Calculated properties

Crystal	Space group	Method	Result
AgCuIn2SeSTe2	P1	HSE06	formation energy -0.5 eV/atom
monoclinic Zr3TaSi4	Pm	AM05	density of states within about 0.2 eV of the Fermi level 0.406 states/eV per atom